First-principles data

At the PET-OMat-S (machine-learned potential) level, rhombohedral Ga2NP [R3m] shows a formation enthalpy of -0.21 eV per atom.